Calculations on CaFe2P2 [I4/mmm] with r2SCAN yield a density of states N(E) averaged over approximately E_F ± 0.2 eV of 0.387 states/eV per atom. With PW91, we obtain for the NbMo(010) surface [Cmmm] (11.4-Å-thick slab) a density of states N(E) averaged over approximately E_F ± 0.2 eV of 0.841 states/eV per atom. With PBEsol, we obtain for a slab cut parallel to the (10-11) plane of Mg3Cd (about 7 Å thick, with gold in place of the outermost cadmium) (remark: doubtful: the k-mesh, or the interpolation on it, may be too coarse) a density of states N(E) averaged over approximately E_F ± 0.2 eV of 0.492 states/eV per atom. Calculations on the (010) surface of Ti4CN3 [C2/m] (7.5 Å film) with PBEsol yield a density of states N(E) averaged over approximately E_F ± 0.2 eV of 0.395 states/eV per atom. With PBEsol, we obtain for the WMoSi4(010) surface [Cmmm] (15.7-Å-thick slab) a density of states N(E) averaged over approximately E_F ± 0.2 eV of 0.321 states/eV per atom. With PBEsol, we obtain for the Ta2NbC3(110) surface [I4/mmm] (8.9-Å-thick slab) a density of states N(E) averaged over approximately E_F ± 0.2 eV of 0.358 states/eV per atom. Calculations on the TiNbSi4(110) surface [F222] (4.1-Å-thick slab) with PBEsol yield a density of states N(E) averaged over approximately E_F ± 0.2 eV of 0.635 states/eV per atom. Calculations on the TaNbRu2(110) surface [P4/mmm] (4.3-Å-thick slab) with rVV10 yield a density of states N(E) averaged over approximately E_F ± 0.2 eV of 1.022 states/eV per atom. Calculations on a slab cut parallel to the (110) plane of Sn (about 12 Å thick, with indium in place of the outermost tin) with LDA yield a density of states N(E) averaged over approximately E_F ± 0.2 eV of 0.652 states/eV per atom. Calculations on MnCoPtNi [Pmm2] with LDA yield a density of states N(E) averaged over approximately E_F ± 0.2 eV of 1.427 states/eV per atom, a ⟨v_F⟩ of 1.942 10⁵ m/s, a spin polarisation near the Fermi level of -1.65 % and a maximum local spin moment of 2.896 μ_B. Calculations on CuAl3 [C2/m] with r2SCAN yield a density of states N(E) averaged over approximately E_F ± 0.2 eV of 0.333 states/eV per atom and a ⟨v_F⟩ of 11.46 10⁵ m/s. With optB88-vdW, we obtain for eta-AuSn4 [Ccce] a density of states N(E) averaged over approximately E_F ± 0.2 eV of 0.506 states/eV per atom.